Computed values

* gaseous MnCp(CO)(N2)⁺, sextet, cation of: carbonyl(cyclopentadienyl)(dinitrogen)manganese: ωB97X-D3(BJ) (remark: a ground state's spin is unsure) shortest Mn-C distance (center to ligand) 2.261 Å, longest Mn-C distance (center to ligand) 2.297 Å, Mn-N distance (center to ligand) 2.421 Å, C-Mn-Cp angle 147 degrees, C-Mn-N angle 90 degrees, Cp-Mn-N angle 123 degrees